Computed values

pristine copper (111) substrate, surface Cu atom (bonded to 9 Cu, and to O of the adsorbate; 0.1 Å above the adsorbate-free surface's top heavy atom; one of 2 alike) beside intact adsorbed SiMe(OMe)3, adsorbed at an areal density of 1.14/nm²
functional: r2SCAN+rVV10
Cu-Cu bond length (min): 2.52 Å
upper end of the Cu–Cu bond-length range: 2.56 Å
r(Cu_surf–O_ads): 2.25 Å